Computed values

With HSE06 hybrid DFT, we obtain for Al_Ge in rutile GeO2 (remark: not checked against measurements) a ZPL (e⁻ capture at q = 0) of 3.57 eV, a relaxation energy for electron capture in charge state 0 of 1.24 eV, an average phonon energy for electron capture in charge state 0 of 66 meV, a Huang–Rhys factor (lower bound) for electron capture in the 0 charge state of 18.8, a classical ΔE_b for nonradiative electron capture at charge 0 of 1.09 eV and a vertical emission energy for radiative electron capture by the 0 state of 2.33 eV.
Calculations on a C atom (in C3H10N, which has no bond to the surface; bonded to 3 H and N) of reacted HNEtMe (turned into C3H10N (with H from the slab, with no bond to the surface)) on α-quartz SiO2(0001) with a geminal silanol density of 9.7 nm⁻² (adsorbed at a surface density of 0.70 × 10¹⁴ per cm²) with r²SCAN+rVV10 (remark: other products may be lower) yield a C-H bond distance of 1.09 Å, a C-N bond distance of 1.47 Å and a vertical distance above the highest heavy atom of the adsorbate-free surface of 2.2 Å.
With HSE06 on r²SCAN geometries, we obtain for an O atom (bonded to 2 In and 1 Ga at 1.82 to 2.11 Å) (the lower in coupling of 2 such) in low-density a-InGaZnO4 model with ρ = 4.75 g·cm⁻³ (defect-free, melt-quenched sample 5) (remark: such values missed their lab check; a learned potential made the glass) a ¹⁷O quadrupole coupling constant (C_Q) of 4.06 MHz.
With r²SCAN-D4//ωB97X-D3(BJ), we obtain for the gas-phase dissociative electron attachment e⁻ + Pt(PMe3) → Pt⁻ + PMe3 (remark: not checked against measurements; includes a large, rough spin-orbit shift) a minimum energy thermochemically required for the reaction at 0 K of 1.43 eV.
With r²SCAN on r²SCAN+rVV10 geometries, we obtain for an O atom (in C5MoO5; bonded to C; 2.7 Å above the adsorbate-free surface's top heavy atom; one of 4 alike) of the adsorbed product of the step Mo(CO)6 → Mo(CO)5* + CO on NH2/NH-terminated β-Si3N4(0001) with 6.0 NH2 nm⁻² and 6.0 NH nm⁻² (adsorbed at a surface density of 0.67 × 10¹⁴ per cm²) (remark: the product may have lower forms) a ground-state q_Bader(O) of -1.16 e, a Q_Bader of O (final state, incl. core-hole charge) of -0.70 e, a screening electrons gained by the adsorbate with the core hole (Bader count, which overstates charge transfer) of 0.12 and a difference between the highest and lowest initial-state O 1s shifts of like atoms of 0.19 eV.
Calculations on gaseous RhCp(CO)(CNMe) (name: carbonyl(cyclopentadienyl)(methyl isocyanide)rhodium) with ωB97M-V//ωB97X-D3(BJ) yield a weight of C-centered 2p orbitals in the relaxed anion's excess-electron orbital of 53 %, a weight of Rh-centered 4d orbitals in the relaxed anion's excess-electron orbital of 25 %, a weight of C-centered 2s orbitals in the relaxed anion's excess-electron orbital of 8 %, a weight of N-centered 2p orbitals in the relaxed anion's excess-electron orbital of 7 % and an rms radius of the added electron's orbital at the anion equilibrium geometry of 2.2 Å.
Calculations on the reaction cyclo[C(CCH)CCCHCH]* → CHCC(C)CHCHC* on Ir(211) with r²SCAN+rVV10//rev-vdW-DF2 (remark: not checked against measurements) yield a reaction energy for separately adsorbed reactants and products of -0.42 eV.
Calculations on a Zn atom (neighbours O at 1.93, 1.95, 1.97 and 1.98 Å; nearest metal In at 3.13 Å) in amorphous In-Zn oxide (In:Zn = 2:1) (defect-free, quenched sample 2) with LAK ΔSCF on r²SCAN geometries (remark: not checked against measurements; a learned potential made the glass) yield a Zn 2p XPS binding energy shift vs. the mean over Zn atoms in the defect-free film of -0.50 eV.